Calculated properties

Q: What does r2SCAN+U give for Cr<sub>5</sub>Lu<sub>7</sub>O<sub>18</sub> in P2<sub>1</sub>/c?
A: The density is 8.88 g/cm³ and the energy above competing phases is 27 meV/atom.

Task: estimate the HSE06 result for GdOF in R-3m.
Answer: net magnetic moment 0.0 μB per atom

Task: estimate the r2SCAN+U result for CoCsF<sub>5</sub> in P4/m.
Answer: volume 17 Å³ per atom

Task: estimate the r2SCAN+U result for KMnC<sub>2</sub>O<sub>6</sub> in P-1.
Answer: volume 12 Å³ per atom

Task: estimate the r2SCAN+rVV10 result for LuTeI in R3m.
Answer: density 6.53 g/cm³, energy above competing phases 50 meV/atom and cohesive energy 4.34 eV/atom

Task: estimate the r2SCAN+D4 result for S<sub>2</sub>O<sub>3</sub>Cl<sub>4</sub> in P-1.
Answer: computed least direct gap 2.60 eV

Task: estimate the r2SCAN result for RhNi<sub>3</sub>Zr<sub>4</sub> in Amm2.
Answer: volume 17 Å³ per atom

Q: What does r2SCAN give for CoVP<sub>2</sub> in P-3m1?
A: The formation energy is -0.7 eV per atom.

Task: estimate the r2SCAN result for AuBa<sub>2</sub>As in Cmcm.
Answer: Bader charge of Au -0.76 e

Q: What does r2SCAN+rVV10 give for Co<sub>4</sub>I<sub>3</sub>Br<sub>9</sub> in P1 (remark: the magnetic order is undecided)?
A: The net magnetic moment is 0.8 μB per atom.

Task: estimate the r2SCAN result for CuGdAgI<sub>5</sub> in Cc.
Answer: volume 37 Å³ per atom

Q: What does HSE06 give for Be<sub>3</sub>SiB<sub>2</sub> in I-42d?
A: The computed band gap is 0.5 eV.

Q: What does r2SCAN give for HfGdN<sub>2</sub> in R-3m?
A: The formation energy is -1.9 eV per atom.

Q: What does HSE06 give for LaBaKI<sub>6</sub> in Fdd2?
A: The computed band gap is 4.6 eV.

Task: estimate the r2SCAN result for Al<sub>2</sub>CuCo in Fm-3m.
Answer: volume 12 Å³ per atom

Task: estimate the HSE06 result for Pt<sub>2</sub>CoNiO<sub>6</sub> in Cmmm.
Answer: computed band gap 2.7 eV

Task: estimate the r2SCAN result for GaCoRb<sub>2</sub>S<sub>4</sub> in C2.
Answer: largest atomic moment 2.54 μB, magnetisation 0.00 T and lead of parallel spins over the best other order -10 meV per magnetic atom

Q: What does HSE06 give for CuLuS<sub>2</sub> in R-3m?
A: The computed band gap is 2.3 eV.

Task: estimate the r2SCAN result for ZnSrGe in P-6m2.
Answer: energy above competing phases 20 meV/atom and states at Fermi level 0.28 per eV per atom

Q: What does r2SCAN give for Sn<sub>2</sub>IrEu in Cmcm?
A: The net magnetic moment is 0.0 μB per atom.

Task: estimate the DD-r2SCANH with spin-orbit coupling result for LuAuO2 in R-3m.
Answer: excess of the least direct gap over the band gap by DD-r2SCANH 0.00 eV

Task: estimate the r2SCAN+rVV10 result for GaGe<sub>2</sub>As in R3m.
Answer: volume 23 Å³ per atom

Task: estimate the r2SCAN result for cubic perovskite cesium calcium fluoride in Pm-3m.
Answer: density 4.15 g/cm³, energy above competing phases -11 meV/atom and cohesive energy 4.81 eV/atom

Q: What does r2SCAN give for Ir<sub>2</sub>MnV in P4/mmm?
A: The volume is 14 Å³ per atom.

Q: What does PBEsol+DMFT at 600 K with a fixed double counting, paramagnetic give for IrCr<sub>3</sub>N in Pm-3m (double counting: fixed, kelvin: 600)?
A: The paramagnet's gap by DMFT is 0.0 eV, the mass enhancement by DMFT is 1.7, the electronic heat capacity coefficient γ by DMFT, per formula unit is 34.7 mJ/(mol K²), the paramagnet's largest lasting local moment along one axis by DMFT is 0.8 μB and the largest instantaneous local moment along one axis by DMFT is 2.22 μB.

Task: estimate the r2SCAN result for MoCrF<sub>6</sub> in Fm-3m.
Answer: density 3.56 g/cm³, energy above competing phases 29 meV/atom and cohesive energy 4.63 eV/atom

Task: estimate the HSE06 result for VMn<sub>2</sub>F<sub>6</sub> in P-31m.
Answer: formation energy -3.0 eV per atom

Q: What does r2SCAN give for Na6ZnO4 in P63mc?
A: The volume is 13 Å³ per atom.

Q: What does HSE06 give for natrite (sodium carbonate)?
A: The computed least direct gap is 5.83 eV and the density is 2.54 g/cm³.
In experiments on Na2CO3 (C2/m), the density is 2.533 g/cm³ (monoclinic, 293 K).

Q: What does GW (G₀W₀@r2SCAN) give for double perovskite ReSr<sub>2</sub>LiO<sub>6</sub> in I4/m?
A: The computed band gap is 3.8 eV.

Q: What does PBE give for CaFe2O4 in I-4?
A: The largest atomic moment is 3.23 μB, the magnetisation is 0.00 T and the lead of parallel spins over the best other order is -628 meV per magnetic atom.
Experiment gives CaFe2O4 (Pnma) an ordered moment of 4 μB (for Fe, 4.2 K).

Q: What does r2SCAN+rVV10 give for NpNaCs<sub>2</sub>Cl<sub>6</sub> in Fm-3m (remark: the magnetic order is undecided)?
A: The largest atomic moment is 3.65 μB, the magnetisation is 0.15 T and the lead of parallel spins over the best other order is 0.0 meV per magnetic atom.